CH3LaO7S (space group P43) / r²SCAN with spin–orbit coupling / valence-band spin-splitting energy 0.00 meV / energy separation of the spin-split conduction bands 6 meV
BaRb2O2 (space group P21/c) / r²SCAN with spin–orbit coupling / valence-band spin-splitting energy 0.00 meV / coefficient α of the SOC-induced valence-band spin splitting 0.00 eV Å / energy separation of the spin-split conduction bands 0.00 meV / SOC-induced spin-splitting parameter α (conduction band) 0.00 eV Å